1. nitrided SiO₂ on Si₀.₇₅Ge₀.₂₅(110) biaxially strained to Si, O atom (bonded to 2 Si at 1.61 to 1.68 Å with an angle of 148°; 3.4 Å from the defect's centre; 0.5 Å into the amorphous SiO2 from the interface) at a Si dangling bond (backed by two Si and one Ge) (charge -1; 0.6 Å into the Si0.75Ge0.25 from the interface) in a stack: HSE06 (remark: one small model of the interface) oxygen partial atomic charge (IAO scheme, ground state) -0.90 e